Computed values

[DFT (PBEsol)] W4Nb2C3Si3 [P3m1, No. 156]: resistivity at 300 K = 95.8 μΩ cm
[DFT (PBEsol)] Pt2Ga2Al [P-3m1, No. 164]: resistivity at 300 K = 10.4 μΩ cm
[r2SCAN meta-GGA] ZrTa2Mo [P4/mmm, No. 123]: resistivity at 300 K = 32.9 μΩ cm
[r2SCAN meta-GGA] BaAu2Al3 [P6/mmm, No. 191]: resistivity at 300 K = 16.0 μΩ cm
[r2SCAN meta-GGA] LaNi2Ga [P63/mmc, No. 194]: resistivity at 300 K = 29.9 μΩ cm
[DFT (PBEsol)] V2In [I4/mmm, No. 139], +3% uniaxial strain along [001], other dimensions held: resistivity at 300 K = 17.4 μΩ cm
[DFT (PBEsol)] SrPd2Zn [R-3m]: resistivity at 300 K = 6.9 μΩ cm
[DFT (PBEsol)] Hf3Zn2In [P4/mmm]: resistivity at 300 K = 27.2 μΩ cm
[DFT (PBEsol)] Mo3W5 [Cmmm, No. 65], on the lattice of Ta3W5: resistivity at 300 K = 6.8 μΩ cm
[r2SCAN meta-GGA] YRhP [P-62m, No. 189]: resistivity at 300 K = 175.1 μΩ cm
[r2SCAN meta-GGA] MgPd5Se [P4/mmm, No. 123]: resistivity at 300 K = 27.3 μΩ cm
[DFT (PBEsol)] Sc2CoAl8 [P4/mmm, No. 123]: resistivity at 300 K = 11.8 μΩ cm
[DFT (PBEsol)] MgLaAgSi2 [I-4m2, No. 119]: resistivity at 300 K = 36.8 μΩ cm
[DFT (PBEsol)] NbN [Cm, No. 8]: resistivity at 300 K = 68.4 μΩ cm [experimental value: NbN (phase not stated): resistivity = 60 μΩ cm (293 K)]
[r2SCAN meta-GGA] hexagonal HfB2 (remark: doubtful: two programs disagree under PBEsol): resistivity at 300 K = 5.0 μΩ cm [experimental value: resistivity = 9 μΩ cm (hexagonal)]
[DFT (PBEsol)] TaMoN2 [Pmm2, No. 25]: resistivity at 300 K = 20.1 μΩ cm
[DFT (PBEsol)] Mo2Si [I4/mmm]: resistivity at 300 K = 32.2 μΩ cm
[DFT (PBEsol)] Y5RuAl4 [P4/mmm, No. 123]: resistivity at 300 K = 30.9 μΩ cm
[r2SCAN meta-GGA] WZn [P21/m, No. 11]: resistivity at 300 K = 15.3 μΩ cm
[DFT (PBEsol)] TaV3In2C2 [P3m1, No. 156]: resistivity at 300 K = 25.9 μΩ cm
[r2SCAN meta-GGA] SrPtSb [P-6m2, No. 187] (remark: doubtful: two programs disagree under PBEsol): resistivity at 300 K = 25.7 μΩ cm
[DFT (PBEsol)] Nb2PtPd [I4/mmm, No. 139], on the lattice of Nb2PtNi: resistivity at 300 K = 8.3 μΩ cm
[DFT (PBEsol)] Y2ZnGa [P4/mmm, No. 123]: resistivity at 300 K = 36.9 μΩ cm
[r2SCAN meta-GGA] RhPdCu6 [P4/mmm, No. 123]: resistivity at 300 K = 7.3 μΩ cm